{"compound": "MnFe2Ni", "space_group": "P3m1", "system": "neutral Ni-on-Fe antisite (next to 9 Fe and 3 Mn), 36-atom cell", "method": "r²SCAN", "remark": "doubtful: the cells may differ in a second way, such as a distortion that only some of them made, so their differences needn't come from the stated change", "mean outward shift of the defect site's first shell of neighbours [Å]": -0.003, "largest shift of a host atom [Å]": 0.089}
{"compound": "orthorhombic In₂LuOSc₂Y", "space_group": "#63", "method": "r²SCAN", "density [g/cm³]": 6.449, "mean distance to the nearest neighbour [Å]": 2.566, "lattice constant a [Å]": 6.241, "lattice constant b [Å]": 15.85, "lattice constant c [Å]": 6.242, "mean distance from Y to its nearest neighbour [Å]": 2.655}